Formula; Symmetry; Case; Method; D(E) averaged from about 0.2 eV below to about 0.2 eV above E_F [states/eV per atom]; Spin polarization near the Fermi level [%]; Maximum atom-resolved spin moment [μB]
Hg₂U(112̄0) surface; P6/mmm; film thickness 10.1 Å; HSE06; 0.557; -21.89; 2.751